Calculated properties

[DFT-r2SCAN] hexagonal AlPdGd, (101̄0) slab, slab thickness = 6.2 Å: spin polarisation near the Fermi level = 10.06 %, largest spin moment on one atom = 6.900 μB
[DFT-r2SCAN] alpha-Sr2VO4 in I4/mmm, In substituting for V, 1 in 5: spin polarisation near the Fermi level = 96.69 %, net spin moment of the cell = 3 μB, largest spin moment on one atom = 0.635 μB
[DFT-PBEsol] tetragonal Cu₂DySi₂ in I4/mmm, (100) slab, slab thickness = 5.9 Å: spin polarisation near the Fermi level = -73.37 %, largest spin moment on one atom = 4.771 μB
[DFT-PBEsol] Heusler SnCo₂Ti (remark: doubtful): spin polarisation near the Fermi level = 38.03 %
[rMS-RPBEl] CuIn5 in I4/mcm, Fe substituting for Cu, 1 in 4: spin polarisation near the Fermi level = -11.06 %, net spin moment of the cell = 1.614 μB, largest spin moment on one atom = 2.156 μB
[HISS] tetragonal Al₄Cu₃Mn in P4/mmm, (110) slab, slab thickness = 4.1 Å (remark: doubtful): spin polarisation near the Fermi level = -14.27 %
[MGGAC] Mo2Mn3Fe in R-3m: spin polarisation near the Fermi level = 25.93 %, largest spin moment on one atom = 2.174 μB
[DFT-PBEsol] orthorhombic MoYO₃ in Pnma, (001) slab, slab thickness = 10.4 Å (remark: not the ground state; doubtful): spin polarisation near the Fermi level = -20.38 %
[DFT-r2SCAN] tetragonal V₂MgO₄ in I4₁/amd, W_{V}, 1/8 substitution: spin polarisation near the Fermi level = 26.66 %, net spin moment of the cell = 3.53 μB, largest spin moment on one atom = 1.876 μB
[DFT-PBEsol] monoclinic CoFe₃P₄ in Pm, Ni_{Co}, 1/4 substitution (remark: doubtful: the average over energy may be far from the value at the Fermi level itself, and can even change the other way): spin polarisation near the Fermi level = -9.33 %
[DFT-PBEsol] cubic GaCu₂Mn in Fm3̄m, (110) slab, slab thickness = 6.2 Å (remark: doubtful): spin polarisation near the Fermi level = -24.76 %
[DFT-HSE06] tetragonal CuBa₂O₄ in I4/mmm, Co_{Cu}, 1/5 substitution: spin polarisation near the Fermi level = -42.13 %, net spin moment of the cell = 5 μB, largest spin moment on one atom = 1.924 μB
[DFT-r2SCAN] trigonal RuK₂F₆ in P3̄m1, neutral V_{F}, cell size N_atoms = 27: spin polarisation near the Fermi level = -99.52 %
[DFT-HSE06] tetragonal PdPt₅ in P4/mmm, Fe_{Pd}, 1/4 substitution: spin polarisation near the Fermi level = -51.24 %, largest spin moment on one atom = 3.823 μB
[optPBE-vdW] PdNi7 in Fm-3m (remark: doubtful: the average over energy may be far from the value at the Fermi level itself, and can even change the other way): spin polarisation near the Fermi level = -61.49 %
[DFT-r2SCAN] orthorhombic Zn₈Pt₂Mn in Immm, (010) slab, slab thickness = 10.5 Å (remark: not the ground state; doubtful): spin polarisation near the Fermi level = -5.92 %
[r²SCAN+rVV10] Ba3ZrRu2O9 in P63/mmc, Mo substituting for Ru, 1 in 4: spin polarisation near the Fermi level = -47.15 %, net spin moment of the cell = 1.996 μB, largest spin moment on one atom = 0.716 μB
[DFT-r2SCAN] orthorhombic Sn₆Au₂Mn in Immm, (001) slab, slab thickness = 14.3 Å: spin polarisation near the Fermi level = -8.09 %, largest spin moment on one atom = 3.212 μB
[HSEsol] orthorhombic SnVS₄ in Imma, (110) slab, slab thickness = 7.4 Å (remark: doubtful): spin polarisation near the Fermi level = 4.11 %
[AM05] Suzuki-type FeLi₆Cl₈: spin polarisation near the Fermi level = -100 %, largest spin moment on one atom = 3.446 μB
[DFT-PBEsol] orthorhombic Co₃Si in Cmcm, (001) slab, slab thickness = 10.9 Å (remark: doubtful): spin polarisation near the Fermi level = -33.77 %
[HSE12] La8Rh5Co in I-4, Mn substituting for Rh (site 1 of 2), 1 in 10: spin polarisation near the Fermi level = -10.12 %, net spin moment of the cell = 6.339 μB, largest spin moment on one atom = 4.652 μB
[DFT-r2SCAN] Heusler FeCo2Ge in Fm-3m, Mg substituting for Co, 1 in 16 (remark: doubtful): spin polarisation near the Fermi level = -5.58 %
[OFR2] VAu3 in Pm-3m: spin polarisation near the Fermi level = 57.02 %, largest spin moment on one atom = 2.569 μB